Computed values

[DFT-PBE] AgCuAl2 intermetallic in R3m, #160, gold-for-copper substitution (AuCu), x_Au = 11.1%: cell parameter a = 2.894 Å, lattice constant c = 25.99 Å, average bond length at the dopant site (12 nearest neighbors) = 2.842 Å, change in cell volume per atom = 1.003 %
[PBE0@PBE] Sb2SeTe2 in R3m, #160, freestanding sheet, 1 monolayer (remark: doubtful): electron affinity χ = 3.58 eV
[PW91] rock-salt RbBr in Fm-3m, neutral H interstitial, 32-atom cell, Br-rich (remark: doubtful: it includes the strain energy of another functional's geometry): defect formation energy = 2.27 eV
[DFT-PBEsol] chromium(III) telluride (Cr2Te3) in R-3, #148, (11-20)-oriented surface, film thickness 13.5 Å: magnetization M = 1.20 μB per atom
[DFT-PBEsol] ZrTiN2 in C2/m, Hf substituting for Zr (site 2 of 2), 11.1% Hf: cell parameter a = 5.368 Å, unit cell dimension b = 9.339 Å, lattice constant c = 5.375 Å, average bond length at the dopant site (6 nearest neighbors) = 2.192 Å, change in cell volume per atom = -0.237 %
[DFT (LDA)] PdAu4Cu3Sn4 intermetallic in C2/m, #12, neutral tin on the copper site (SnCu) (site 1 of 3), 36-atom supercell, referenced to the pure elements (remark: doubtful): defect formation energy = 0.65 eV
[MS2] hafnium titanate (HfTiO4) in P21, #4: theoretical min. direct gap = 2.896 eV
[RPBE] CoNiB2 (cobalt nickel boride) in Pmn21, #31: density of states at the Fermi energy = 0.432 states/eV per atom
[DFT-PBEsol] Li3Al2GaO6 (lithium aluminum gallium oxide) in C2/m, #12, (010)-oriented surface, film thickness 4.3 Å: surface energy per unit area = 2.24 J m⁻²
[DFT-r2SCAN] palladium diselenide (PdSe2) in Pa-3, #205, (100)-oriented surface, film thickness 15.8 Å: surface energy per unit area = 0.28 J m⁻²
[SevenNet-0 (machine-learned potential)] LaPd5 intermetallic in P6/mmm, #191, neutral lanthanum on the palladium site (LaPd) (6-fold site), 36-atom cell, La-rich growth conditions: defect formation energy = -1.49 eV
[DFT-PBEsol] hafnium disulfide (HfS2) in P63/mmc, #194, freestanding sheet, 2-layer: ionization potential = 6.75 eV
[DFT-PBEsol] TaWSi4 in Cmmm, (010) surface, 15.9 Å film: electron work function = 4.32 eV
[PBEsol+D3] gallium phosphide (GaP), (110)-oriented surface, film thickness 5.8 Å: surface energy per unit area = 1.09 J m⁻² [experiment: surface energy = 0.94 J/m² ((110) face, fracture energy, fracture experiments)]
[rev-vdW-DF2] YCo2Ge2 (yttrium cobalt germanide) in I4/mmm, #139, indium-for-germanium substitution (InGe), substitution level 1/10 (remark: doubtful: the average over energy may be far from the value at the Fermi level itself, and can even change the other way): mean density of states in a window of roughly ±0.4 eV centred on EF = 0.651 states/eV per atom
[DFT-PBE] Co2HfSi2 (cobalt hafnium silicide) in I4/mmm, #139: cell volume per atom = 13.5 Å^3/atom
[DFT (LDA)] Ga2SeS in P3m1, Te substituting for S (site 1 of 2), 1 in 8 (remark: doubtful: it includes the strain energy of another functional's geometry): substitution energy E_sub = 0.98 eV
[r²SCAN+rVV10] germanane (germanium monohydride) in P-3m1, #164, freestanding sheet, 3-layer: electron affinity χ = 3.61 eV
[PBEsol+D3] MgSn3O4 in I4mm (remark: without LO-TO splitting): highest Γ-point phonon frequency = 558 cm⁻¹
[PET-MAD-S 1.6 (machine-learned potential)] In5P2As3 in R3m, #160: formation enthalpy = -0.37 eV atom⁻¹
[DFT-PBEsol] Ru3Al2Si (ruthenium aluminum silicide) in P-3m1, #164: cell volume per atom = 12.8 Å^3/atom
[DFT-r2SCAN] Ru3Co4 intermetallic in C2/m, #12, (100)-oriented surface, film thickness 4.1 Å: mean density of states in a window of roughly ±0.2 eV centred on EF = 2.084 states/eV per atom
[r²SCAN+D4] In4TeSeS2 in Pm, sheet, 1 layer: theoretical min. direct gap = 1.791 eV
[SCAN] rock-salt tantalum carbide, (110)-oriented surface, film thickness 14.3 Å: theoretical band gap Eg = 0.00 eV
[DFT (LDA)] InSc2N3 (indium scandium nitride) in P-3m1, #164, (10-10)-oriented surface, film thickness 8.4 Å: theoretical min. direct gap = 0.361 eV
[HSE06@PBE] KCaCO3F in P-6m2, #187, (11-20)-oriented surface, film thickness 12.9 Å: theoretical min. direct gap = 5.636 eV
[DFT-r2SCAN] Y2TaNbO8 (yttrium tantalum niobium oxide) in C2, #5: mass density = 6.533 g/cm³, mean nearest-neighbor separation = 1.956 Å, cell parameter a = 7.027 Å, unit cell dimension b = 10.97 Å, lattice constant c = 5.073 Å, ∠(a, c) of the conventional cell = 131.1 deg
[HSE06@PBE] Si2N2O in Cmc21: theoretical maximum bandgap in the neighbourhood of the Fermi energy = 6.533 eV, theoretical occupied-unoccupied gap = 6.533 eV
[DFT-r2SCAN] Mo4SSe7 in Cm, #8, neutral molybdenum-site vacancy (VMo) (site 3 of 4), 24-atom supercell, referenced to the pure elements (remark: doubtful: it includes the strain energy of another functional's geometry): defect formation energy = 5.39 eV
[DFT-PBE] GST124 (GeSb2Te4) in R-3m, #166, (10-11)-oriented surface, film thickness 11.0 Å (remark: doubtful: it includes the strain energy of another functional's geometry): surface energy per unit area = 0.22 J m⁻²
[PET-MAD-S 1.6 (machine-learned potential)] Ti2SiGe in C2/m (remark: without LO-TO splitting): highest Γ-point phonon frequency = 367 cm⁻¹
[DFT-PBE] Fe4B3 (iron boride) in C2/c, #15, (001)-oriented surface, film thickness 7.5 Å: mean density of states in a window of roughly ±0.2 eV centred on EF = 0.712 states/eV per atom, degree of spin polarisation around EF = -39.39 %, maximum local spin moment = 2.302 μB